r²SCAN run on Ge-I, N(Ge)-O(i), at the measured lattice, charge +1, atom: O with 2 Ge at 1.76 to 1.82 Å, part of the defect finished: ground-state partial charge on oxygen from Bader analysis = -1.21 e
rev-vdW-DF2 run on BuOH adsorbed on TiN(111), with a full layer of O in the places of the next N, coverage 1.08 per nm², intact (remark: an idealized termination; a bond of the surface opens) finished: shortest O-Ti bond length between adsorbate and surface = 2.06 Å
r2SCAN+rVV10 run on amorphous Al2O3 with 7.2 OH per nm², reaction O-H* + Hf(NMe2)4 → O-Hf(NMe2)3* + HNMe2 (Hf(NMe2)4 = tetrakis(dimethylamido)hafnium) at a full inhibitor layer of bis(dimethylamino)dimethylsilane (bound by SiMe2(NMe2)2 + H* → SiC4H12N* + C2H7N; 1.8 per nm²), less one molecule per cell,, 1.11 nm² cell (remark: not checked against measurements; one patch of a glass that a learned potential made; other bonds change too; the slab has a lower form) finished: ΔE_r for forming the adsorbed products from the non-interacting reactants = -3.27 eV, E(separated products) − E(separated reactants) = -1.60 eV
DD-RSH-CAM run on bixbyite Y2O3, Zr(Y), on the 8a site with 6 O neighbours at a mean 2.28 Å (remark: a lower state may be missing; this method missed its lab check on levels) finished: no-phonon line energy for hole trapping by the defect in charge state 0 = 6.12 eV, reorganisation energy λ for hole capture by a centre of charge 0 = 1.26 eV, mean energy of the phonons coupled to hole capture by a centre of charge 0 = 59 meV, lower bound to the Huang-Rhys S factor for hole capture at a centre in charge state 0 = 21.3, classical hole capture barrier (q = 0) = 4.66 eV, vertical emission energy for radiative hole capture by the 0 state = 4.86 eV
r2SCAN+rVV10//rev-vdW-DF2 run on solid C3H9B (SMILES CB(C)C), molecular crystal, space group C2/c, 4 formula units per primitive cell (remark: the same calculation in rev-vdW-DF2 missed its lab check on differences between like compounds; the volume may be wrong, to judge by measurements) finished: electronic sublimation energy (no vibrational corrections) = 36.5 kJ/mol, sublimation enthalpy ΔH_sub at 298 K = 31.2 kJ/mol
PBEsol + Kubo-Greenwood run on Al3Os2 (I4/mmm), randomly distributed Al vacancies, 6.0 per 100 lattice sites, or 10% of the Al sites, atoms at rest, averaged over directions (remark: not checked against measurements; spin-orbit coupling, which is left out, would probably raise it) finished: residual resistivity ρ_0 = 108 micro-ohm cm, concentration-normalised residual resistivity of the defects = 18 μΩ cm per % of sites
scalar-relativistic r2SCAN run on isolated system of two neutral lanthanum atoms, lowest electronic state found, the interaction energy over the bare nuclei's repulsion (remark: not checked against measurements; r2SCAN's free La atom has a configuration that isn't the lowest in CCSD(T)) finished: screening function at r = 1.2 Å = 0.00400, screening function at r = 1.3 Å = 0.00305, screening function at r = 1.4 Å = 0.00229, screening function at r = 1.5 Å = 0.00166, screening function at r = 1.6 Å = 0.00117, screening function at r = 1.8 Å = 0.000538
PBEsol + non-self-consistent spin-orbit coupling on rescaled r2SCAN geometries run on MoP (P-6m2), free-standing (0001) slab, 1.75 nm thick,, 11 atomic layers, both faces P-terminated finished: Fermi-level DOS per atom = 0.513 states/(eV atom)
rev-vdW-DF2 run on adsorbed CH2CHCHCCH2 on Mo(111) finished: ΔZPE of adsorption = -0.07 eV, total net Bader charge summed over the adsorbate atoms = -1.43 e, work function change upon adsorption at one adsorbate per 1.2 nm² = -0.36 eV, highest unscaled harmonic adsorbate frequency ω_max = 3056 cm⁻¹
scalar-relativistic Hartree-Fock run on isolated neutral K–Zn diatomic system, lowest electronic state found, classical scattering by the repulsive part of the potential, by centre-of-mass energy (remark: not checked against measurements) finished: momentum transfer cross-section σ_mt at a collision energy of 100 eV = 3.53 Å², momentum transfer cross-section σ_mt at a collision energy of 300 eV = 1.99 Å², momentum transfer cross-section σ_mt at a collision energy of 1000 eV = 1.03 Å², momentum transfer cross-section σ_mt at a collision energy of 3000 eV = 0.505 Å²
HSE06 run on 4H-SiC, As(Si)-O(i), 4H polytype, charge 0, spin 1/2, on the quasi-cubic site of Si, about C1 symmetry, nucleus: C with 4 Si at 1.88 to 1.90 Å, 3.52 Å from the atom with the most spin (remark: this charge is never the stable one; probably depends on the cell's size) finished: ¹³C hyperfine tensor eigenvalue with the smallest absolute value = 34.6 MHz, principal ¹³C hyperfine coupling constant of intermediate magnitude = 35.0 MHz, ¹³C hyperfine tensor eigenvalue with the largest absolute value = 35.6 MHz, core-polarization contribution to the ¹³C isotropic hyperfine coupling constant = 0.92 MHz
detailed balance with unit sticking on rev-vdW-DF2 run on CH3NCO adsorbed on Ru(10-11) (remark: this method missed its lab check on binding energies) finished: lg(k_des/s⁻¹) at T = 200 °C = -5.0, lg(k_des/s⁻¹) at T = 300 °C = -1.0, lg(k_des/s⁻¹) at T = 400 °C = 1.8
r2SCAN+rVV10 run on pristine Rh(111), C atom (bonded to 3 F and C; C-F 1.34 to 1.35 Å, C-C 1.51 Å) of intact adsorbed hexafluoroacetylacetone (enol), coverage 1.01 per nm² finished: height z (z = 0 at the top heavy atom of the adsorbate-free surface) = 3.0 Å
r2SCAN-D4/SMD//B3LYP-D4 run on the aqueous cleavage of the Si-Si bond of Si(OH)2-Si on an edge of a ten-atom cage cut from silicon and capped with H, as on a (100) face (a cluster model of silicon) by F⁻, 3 further explicit waters, etchant at 1 mol/L, associative path (remark: this method missed its lab check) finished: Gibbs energy ΔG of the post-reactive complex relative to the reactants at infinite separation (25 °C) = -60.8 kJ/mol
transition-state theory on HSE06-D3(BJ)//r2SCAN+rVV10 run on α-cristobalite SiO2(101) with 4.9 single silanols per nm², reaction O-TaCl4* + BEt3 → O-TaEtCl3* + BEt2Cl (ligand swap with a co-reactant; following O-H* + TaCl5 → O-TaCl4* + HCl; the grafted Ta is bonded to one O and one OH of the surface), 1.63 nm² cell (remark: not checked against measurements; a higher saddle may lie on the way) finished: log10 of the rate constant in s⁻¹ from the adsorbed state at 100 °C = -1.9, log10 of the rate constant in s⁻¹ from the adsorbed state at 200 °C = 1.2, log10 of the rate constant in s⁻¹ from the adsorbed state at 300 °C = 3.2, log10 of the rate constant in s⁻¹ from the adsorbed state at 400 °C = 4.6
r²SCAN run on a-InZnO (In:Zn = 1:3), Zn atom (bonded to 4 O; 3.59 Å from the defect) at an O vacancy (charge +2; the missing O was bonded to 4 Zn; nearest metals Zn at 2.4 Å, Zn at 2.5 Å, Zn at 2.6 Å, Zn at 2.6 Å and Zn at 3.3 Å) (remark: such values missed their lab check; a learned potential made the glass; includes a lasting rearrangement of the glass) finished: nuclear quadrupole coupling constant C_Q of ⁶⁷Zn = -26.8 MHz, electric field gradient asymmetry parameter = 0.58
CCSD(T)//ωB97X-D3(BJ) run on splitting of a free NiCl2(PH3) molecule into neutral NiCl(PH3) and Cl fragments (remark: not checked against measurements) finished: energy required to break the bond at T = 0 K = 2.75 eV
r2SCAN+rVV10 run on unsupported (-111) nanosheet comprising 5 cationic layers of m-Hf0.5Zr0.5O2 (P21/c), Hf and Zr in alternate planes, with 1 NH3 taken up on each face per 44 Å² cell (remark: not checked against measurements) finished: surface stress component parallel to the 6.73 Å lattice vector (positive = tensile) = 3.94 N/m, surface stress component perpendicular to the 6.73 Å axis (positive in tension) = 2.50 N/m, absolute shear surface stress along the 6.73 Å lattice vector = 0.34 N/m
r2SCAN+rVV10 run on 3-atom Cu cluster on bare hexagonal La2O3(0001), lowest flat-lying form finished: shortest Cu-Cu internuclear distance in the cluster = 2.27 Å, shortest bond length to surface O = 1.87 Å, cluster net charge from Bader analysis = -0.06 e, net Hirshfeld spin moment of the cluster = 0.5 Bohr magnetons, E_adh, frozen free-cluster reference (positive = bound) = 3.22 eV
harmonic transition-state theory on r2SCAN+rVV10//rev-vdW-DF2 run on dissociation of adsorbed Al(CH3)Cl2 into adsorbed AlCl2 and CH3 on the Al-terminated Al3Ti(110) surface (remark: the same calculation in rev-vdW-DF2 missed its lab check on barriers) finished: log10 of the rate constant of the forward reaction in s⁻¹ at 200 °C = 8.6, log10 of the rate constant of the forward reaction in s⁻¹ at 300 °C = 9.2, log10 of the rate constant of the forward reaction in s⁻¹ at 400 °C = 9.7, 300 °C reverse rate constant per site at unit coverages, log10(k/s⁻¹) = 12.2, common logarithm of the reaction probability per molecule striking the surface from the gas at 300 °C = 0.0
RPBE + Boltzmann transport run on SnCu3 (P6_3/mmc) (remark: the same calculation in r2SCAN missed its lab check) finished: electron-phonon resistivity at 295 K along [100] = 8.95 micro-ohm cm, c-axis phonon-limited resistivity at 295 K = 7.65 micro-ohm cm, ρ_ph,avg at 295 K (average over directions) = 8.47 micro-ohm cm
ωB97M-V/SMD//B3LYP-D4 run on aqueous cleavage of the Ga-O bond of Ga(OH)2(H2O)-OZn(OH)(H2O)2 (a cluster model of an oxide of In, Ga, Zn or Sn, such as IGZO or ITO) by oxalic acid, 3 further explicit waters, etchant at 1 mol/L, a path on which the metal first binds the new group (remark: this method missed its lab check; in ωB97M-V/SMD it lies below a neighboring minimum, so is no barrier from that side; includes the metal's uptake of water; the metal may hold too few waters; forms with a further bridge, which can be much lower, were left out) finished: relative Gibbs energy of the third transition state (hydrogen transfer, 25 °C, separated reactants = 0) = -39.4 kJ/mol
r²SCAN run on Mo2Zr Laves phase (remark: not checked against measurements) finished: A_FS (sum of spin-up and spin-down) = 25.5 Å⁻², average Fermi velocity = 6.37 ×10⁵ m/s, Fermi-level DOS per atom = 0.501 states/(eV atom)
PBEsol (partly with r2SCAN force constants) + T-matrix and Boltzmann transport run on wurtzite ZnO (P6_3mc), Cu(i), charge +1, no free-carrier scattering, 1e20 defects/cm³, averaged over directions (remark: the same calculation in r2SCAN missed its lab check on dopants that give free carriers; the defect's scattering is probably a little low) finished: κ_L reduction at room temperature = 43 %, defect-induced thermal resistivity at room temperature = 17 m K/kW